Simulation summary

Calculations on a lead-for-gallium substitution (PbGa) in monoclinic Ga₂O₃ (1×10²⁰ cm⁻³ defects of charge +1 on octahedral gallium sites, free-carrier scattering omitted, a axis longest and b shortest) with HSE06 (partly with r²SCAN force constants) + T-matrix and Boltzmann transport (remark: the same calculation in r2SCAN missed its lab check on dopants that give free carriers; the defect's scattering is probably a little low) yield a lattice thermal conductivity at 300 K (along a) of 9.70 W/(m K), a lattice thermal conductivity at 300 K (along b) of 15.7 W/(m K) and a lattice thermal conductivity at 300 K (perpendicular to a and b) of 12.7 W/(m K). Calculations on a platinum-for-aluminum substitution (PtAl) in wurtzite AlN (charge state +1, 2 unpaired electrons, free-carrier scattering neglected, defect concentration 1 × 10²⁰ cm⁻³, directionally averaged) with HSE06 (partly with r²SCAN force constants) + T-matrix and Boltzmann transport (remark: the same calculation in r2SCAN missed its lab check on dopants that give free carriers; leaves out scattering by the defect's spin or reorientation) yield a lattice thermal conductivity at 300 K (with only the defect's mass change) of 119 W/(m K). Calculations on interstitial sodium (Naᵢ) in bixbyite In₂O₃ (q = +1, without phonon-carrier scattering) with HSE06 (partly with r²SCAN force constants) + T-matrix and Boltzmann transport (remark: the same calculation in r2SCAN missed its lab check on dopants that give free carriers; the defect's scattering is probably a little low) yield a lattice thermal conductivity at 300 K (1e17 defects/cm³) of 12.8 W/(m K), a lattice thermal conductivity at 300 K (1e18 defects/cm³) of 12.7 W/(m K), a lattice thermal conductivity at 300 K (1e19 defects/cm³) of 12.6 W/(m K), a lattice thermal conductivity at 300 K (1e20 defects/cm³) of 11.7 W/(m K) and a lattice thermal conductivity at 300 K (1e21 defects/cm³) of 8.31 W/(m K). Calculations on an aluminum-for-carbon substitution (AlC) in 4H-SiC (4H, h-site C, charge +3, 2 unpaired electrons, Al off-site, interstitial-plus-vacancy-like, no free-carrier scattering, 1×10²⁰ cm⁻³) with r²SCAN + T-matrix and Boltzmann transport (remark: this method missed its lab check on dopants that give free carriers; the defect's scattering is probably a little low; leaves out scattering by the defect's spin or reorientation) yield a lattice thermal conductivity at 300 K (perpendicular to c) of 166 W/(m K) and a lattice thermal conductivity at 300 K (along c) of 131 W/(m K). Calculations on interstitial magnesium (Mgᵢ) in C [#227] (-2 charge state, 1 × 10²⁰ defects per cm³, excluding phonon scattering by free carriers) with HSE06 (partly with r²SCAN force constants) + T-matrix and Boltzmann transport (remark: the same calculation in r2SCAN missed its lab check on dopants that give free carriers; from a small supercell, whose images affect the defect strongly) yield a lattice thermal conductivity at 300 K (free paths limited by boundaries to 20 nm) of 53.8 W/(m K), a lattice thermal conductivity at 300 K (free paths limited by boundaries to 100 nm) of 118 W/(m K) and a lattice thermal conductivity at 300 K (free paths limited by boundaries to 1000 nm) of 199 W/(m K). With HSE06 (partly with r²SCAN force constants) + T-matrix and Boltzmann transport, we obtain for a substitutional sulfur impurity (SSi) in diamond cubic Si (charge q = 0, n_def = 1×10²⁰ cm⁻³) (remark: the same calculation in r2SCAN missed its lab check; rough, as its electronic state depends on the k-points; the force constants are rough) a lattice thermal conductivity at 300 K (with only the defect's mass change) of 172 W/(m K) and a lattice thermal conductivity at 300 K (with only the defect's force-constant change) of 61.7 W/(m K). Calculations on interstitial phosphorus (Pᵢ) in wurtzite GaN [#186] (charge state q = 0, spin S = 1/2, defect density 1×10²⁰ cm⁻³) with HSE06 (partly with r²SCAN force constants) + T-matrix and Boltzmann transport (remark: the same calculation in r2SCAN missed its lab check; leaves out scattering by the defect's spin or reorientation; from a small supercell, whose images affect the defect strongly) yield a lattice thermal conductivity at 300 K (perpendicular to c) of 102 W/(m K) and a lattice thermal conductivity at 300 K (along c) of 104 W/(m K). Calculations on a phosphorus-for-silicon substitution (PSi) in beta-Si₃N₄ (charge state -3, off-site P (interstitial–vacancy-like), free-carrier scattering neglected, directionally averaged) with HSE06 (partly with r²SCAN force constants) + T-matrix and Boltzmann transport (remark: the same calculation in r2SCAN missed its lab check on dopants that give free carriers; the defect's scattering is probably a little low; may not be converged in the phonon mesh; this method makes the pure crystal's conductivity far too high) yield a lattice thermal conductivity at 300 K (1e17 defects/cm³) of 204 W/(m K), a lattice thermal conductivity at 300 K (1e18 defects/cm³) of 198 W/(m K), a lattice thermal conductivity at 300 K (1e19 defects/cm³) of 161 W/(m K), a lattice thermal conductivity at 300 K (1e20 defects/cm³) of 82.9 W/(m K) and a lattice thermal conductivity at 300 K (1e21 defects/cm³) of 33.7 W/(m K).